DFT results

According to r²SCAN, the (10-11) surface of Ti10Sn7 [P-31m] (slab thickness = 8.7 Å) has an average nearest-neighbor distance ⟨dNN⟩ of 2.739 Å, a film thickness t from the outermost nuclear positions of 7.785 Å and a shortest interatomic distance of 2.689 Å. According to r²SCAN, the (110) surface of Ca5Pd4Ag [P4/mmm] (slab thickness = 5.0 Å) has an average nearest-neighbor distance ⟨dNN⟩ of 2.834 Å, a film thickness t from the outermost nuclear positions of 2.893 Å and a shortest interatomic distance of 2.801 Å. According to PBEsol, the (110) surface of Gd2AgZn [P4/mmm] (5.1 Å film) has an average nearest-neighbor distance ⟨dNN⟩ of 2.943 Å, a film thickness t from the outermost nuclear positions of 2.660 Å and a shortest interatomic distance of 2.938 Å. At the HSE06 level, the (101) surface of RaFAt [P4/nmm] (slab thickness = 8.3 Å) shows an average nearest-neighbor distance ⟨dNN⟩ of 2.925 Å, a film thickness t from the outermost nuclear positions of 6.529 Å and a shortest interatomic distance of 2.556 Å.